| Crystal | Case | Theory | Remark | Upper-bound log10 k(p→∞) at 200 °C, with k in s⁻¹ | Upper-bound log10 k(p→∞) at 300 °C, with k in s⁻¹ | Upper-bound log10 k(p→∞) at 400 °C, with k in s⁻¹ |
|---|---|---|---|---|---|---|
| the gas-phase reaction Ru(C6H6)(chd) → Ru(C6H6) + chd | chd: 1,3-cyclohexadiene | a collision-limit estimate on CCSD(T)//PBE0-D3(BJ) | not checked against measurements | -21.1 | -13.9 | -8.9 |
| the gas-phase reaction NbPhF4 → NbF4 + Ph | - | a collision-limit estimate on r2SCAN-D4//PBE0-D3(BJ) | not checked against measurements | -10.3 | -5.0 | -1.3 |
| gas-phase reaction SnF2 → SnF + F | - | a collision-limit estimate on CCSD(T)//PBE0-D3(BJ) | not checked against measurements; spin-orbit coupling is treated only roughly | -39.4 | -29.7 | -22.9 |
| gas-phase reaction InMe2(NHMe) → InMe2 + NHMe | - | a collision-limit estimate on ωB97M(2)//PBE0-D3(BJ) | not checked against measurements | -13.6 | -7.9 | -3.9 |
| the gas-phase reaction WCl5(NHMe) → WCl5 + NHMe | - | a collision-limit estimate on ωB97M(2)//PBE0-D3(BJ) | not checked against measurements; spin-orbit coupling is treated only roughly | -6.6 | -2.3 | 0.8 |
| gas-phase reaction [Ca(NEt2)2]2 → 2 Ca(NEt2)2 | - | a collision-limit estimate on r2SCAN-D4//PBE0-D3(BJ) | not checked against measurements | -3.2 | 1.0 | 3.9 |
| the gas-phase reaction Ru(C2H4)(CO)4 → Ru(C2H4)(CO)3 + CO | - | a collision-limit estimate on ωB97M(2)//PBE0-D3(BJ) | not checked against measurements | 1.8 | 4.7 | 6.7 |
| gas-phase reaction NbCl5(NCMe) → NbCl5 + MeCN | NCMe: acetonitrile | a collision-limit estimate on ωB97M(2)//PBE0-D3(BJ) | not checked against measurements | 8.7 | 10.1 | 11.1 |
| the gas-phase reaction SiF3(SH) → SiF3 + SH | - | a collision-limit estimate on r2SCAN-D4//PBE0-D3(BJ) | not checked against measurements | -25.4 | -17.9 | -12.7 |
| the gas-phase reaction SnCl3(NCO) → SnCl3 + NCO | - | a collision-limit estimate on PBE0-D3(BJ) | not checked against measurements | -18.5 | -12.1 | -7.6 |
| gas-phase reaction ScBr → Sc + Br | - | a collision-limit estimate on CCSD(T)//PBE0-D3(BJ) | not checked against measurements; a ground state's spin is unsure; the program warned about an electronic state | -25.8 | -18.7 | -13.6 |
| gas-phase reaction [TiH4]2 → 2 TiH4 | - | a collision-limit estimate on r2SCAN-D4//PBE0-D3(BJ) | not checked against measurements | -4.9 | -1.2 | 1.4 |
| gas-phase reaction [ZnMe(OMe)]2 → 2 ZnMe(OMe) | - | a collision-limit estimate on ωB97M(2)//PBE0-D3(BJ) | not checked against measurements | 0.6 | 3.6 | 5.8 |
| the gas-phase reaction [La(tBu)3]2 → 2 La(tBu)3 | - | a collision-limit estimate on ωB97M(2)//PBE0-D3(BJ) | not checked against measurements | 1.0 | 4.7 | 7.3 |
| gas-phase reaction SeMe(nPr) → SeMe + nPr | - | a collision-limit estimate on PBE0-D3(BJ) | not checked against measurements | -8.7 | -3.9 | -0.5 |
| the gas-phase reaction SnMe3(NHiPr) → SnMe3 + NHiPr | - | a collision-limit estimate on r2SCAN-D4//PBE0-D3(BJ) | not checked against measurements | -10.2 | -4.9 | -1.3 |
| gas-phase reaction SeHF → SeH + F | - | a collision-limit estimate on ωB97M-V//PBE0-D3(BJ) | not checked against measurements | -19.6 | -13.4 | -9.1 |
| gas-phase reaction ZnCl(NHiPr) → ZnCl + NHiPr | - | a collision-limit estimate on ωB97M-V//PBE0-D3(BJ) | not checked against measurements | -16.2 | -10.0 | -5.7 |
| gas-phase reaction Ta(OEt)5 → Ta(OEt)4 + OEt | - | a collision-limit estimate on PBE0-D3(BJ) | not checked against measurements | -24.1 | -16.2 | -10.6 |
| the gas-phase reaction Nb(OiPr)5 → Nb(OiPr)4 + OiPr | - | a collision-limit estimate on PBE0-D3(BJ) | not checked against measurements | -19.8 | -12.7 | -7.7 |
| gas-phase reaction ClF3 → ClF2 + F | - | a collision-limit estimate on r2SCAN-D4//PBE0-D3(BJ) | not checked against measurements | -3.8 | -0.1 | 2.5 |
| the gas-phase reaction SnF2Cl2 → SnFCl2 + F | - | a collision-limit estimate on r2SCAN-D4//PBE0-D3(BJ) | not checked against measurements | -31.3 | -22.8 | -16.8 |
| gas-phase reaction [Ba(NEtMe)2]2 → 2 Ba(NEtMe)2 | - | a collision-limit estimate on ωB97M-V//PBE0-D3(BJ) | not checked against measurements | -3.7 | 0.5 | 3.5 |
| gas-phase reaction La(iBu)Cl2 → LaCl2 + iBu | - | a collision-limit estimate on r2SCAN-D4//PBE0-D3(BJ) | not checked against measurements | -9.3 | -4.2 | -0.7 |